First-principles data

1. LiGe$_2$ (R$\bar{3}$m, rhombohedral): GGA-PBEsol θ$_D$^el 299.6 K
2. antiperovskite Sr3SnO (Pm-3m), -3% biaxial strain in the (001) plane, other dimensions held: r²SCAN mean nearest-neighbor separation 2.722 angstrom, shortest bond length from Sn to its first coordination sphere 3.534 angstrom, maximum first-shell Sn–neighbour separation r$_{max}$ 3.589 angstrom
3. C$_{18}$H$_{12}$N$_4$ (P$\bar{1}$, triclinic), under 1 GPa: r2SCAN+D3(BJ) (remark: doubtful) reciprocal of the direction-averaged inverse hole effective mass 0.624 m_e
4. Au$_2$CdGeS$_4$ (Pmn2$_1$, orthorhombic), +1.6% biaxial strain parallel to (100): r²SCAN V/N 23.9 Å^3/atom